{"compound": "W", "space_group": "Im-3m", "system": "step along [001] on the (110) surface, unreconstructed, one layer high, from the vicinal (320) surface with terraces 11.2 Å wide, for the W atom with 8 neighbours within 3.28 Å", "method": "GGA-PBEsol", "displacement u⊥ from the bulk lattice site (normal to the vicinal plane, positive outwards) [Å]": -0.20, "average relative bond-length change Δd/d_bulk [%]": -3.1, "centroid of the occupied d-projected DOS with respect to EF [eV]": -2.21}
{"compound": "RuAl", "space_group": "Pm-3m, #221", "system": "ledge along [011] on the (100) surface terminated by the Al layer, unreconstructed, one layer high, from the vicinal (6 -1 1) surface with terraces 12.6 Å wide, third lowest-energy edge termination in PBEsol at midway chemical potentials, whose least coordinated atom is Al with 7 neighbours, with 1 fewer Al atom per period than the crystal and its terraces would have, for the Al atom with 10 neighbours within 3.09 Å", "method": "GGA-PBEsol", "displacement u⊥ from the bulk lattice site (normal to the vicinal plane, positive outwards) [Å]": -0.08, "average relative bond-length change Δd/d_bulk [%]": -1.2}
{"compound": "Mo", "space_group": "Im-3m, #229", "system": "[1-10] step on the (110) surface, unreconstructed, one layer high, from the vicinal (7 7 -2) surface with terraces 10.9 Å wide, mean over the Mo atoms with 10 neighbours within 3.25 Å", "method": "GGA-PBEsol", "displacement u⊥ from the bulk lattice site (normal to the vicinal plane, positive outwards) [Å]": -0.09, "average relative bond-length change Δd/d_bulk [%]": -1.3, "centroid of the occupied d-projected DOS with respect to EF [eV]": -2.33}
{"compound": "Cu", "space_group": "Fm-3m, #225", "system": "type-B ledge (close-packed, with a triangular microfacet as its riser) on the (111)-oriented surface, unreconstructed, one layer high, from the vicinal (775) surface with terraces 13.8 Å wide, for the Cu atom with 7 neighbours within 3.03 Å", "method": "GGA-PBEsol", "displacement u⊥ from the bulk lattice site (normal to the vicinal plane, positive outwards) [Å]": -0.12, "average relative bond-length change Δd/d_bulk [%]": -1.8, "centroid of the occupied d-projected DOS with respect to EF [eV]": -2.43}
{"compound": "Al3Sc", "space_group": "Pm-3m", "system": "(100) surface, L12 structure, 16.3 Å slab, relaxed in the 1×1 cell, cut between atomic planes 2.04 Å apart, with Al and Sc outermost on one side and Al on the other, on the side cut with Al and Sc outermost, for the Al atom 0.12 Å below the outermost atom", "method": "r²SCAN", "vertical shift from the bulk lattice site (positive towards the vacuum) [Å]": -0.07, "in-plane shift Δr∥ from the bulk lattice site [Å]": 0.00, "partial charge from Bader analysis [e]": -0.86, "nearest-neighbour Al-Al distance [Å]": 2.809}
{"compound": "Al", "space_group": "Fm-3m, #225", "system": "non-close-packed step running along [11-2] on the (111) surface, unreconstructed, one layer high, from the vicinal (354) surface with terraces 11.4 Å wide, mean over the Al atoms with 9 neighbours within 3.41 Å", "method": "GGA-PBEsol", "displacement u⊥ from the bulk lattice site (normal to the vicinal plane, positive outwards) [Å]": 0.03, "average relative bond-length change Δd/d_bulk [%]": -0.3}
{"compound": "(110)-oriented C surface", "space_group": "Fd-3m, #227", "system": "18.9 Å slab, relaxed in the 1×1 cell, cut between atomic planes 1.26 Å apart, for the outermost C atom", "method": "r²SCAN", "vertical shift from the bulk lattice site (positive towards the vacuum) [Å]": -0.17, "in-plane shift Δr∥ from the bulk lattice site [Å]": 0.11, "partial charge from Bader analysis [e]": -0.04, "nearest-neighbour C-C distance [Å]": 1.429}
{"compound": "CoSi2", "system": "non-close-packed step running along [11-2] on the (111) surface, fluorite structure, unreconstructed, terrace ending in a whole Si-Co-Si layer, one layer high, from the vicinal (153) surface with terraces 5.6 Å wide, lowest-energy edge termination in PBEsol at midway chemical potentials, whose least coordinated atom is Si with 5 neighbours, with 1 more Si atom per period than the crystal and its terraces would have, for the Si atom with 7 neighbours within 2.76 Å", "method": "GGA-PBEsol", "displacement u⊥ from the bulk lattice site (normal to the vicinal plane, positive outwards) [Å]": -0.04, "average relative bond-length change Δd/d_bulk [%]": -0.6}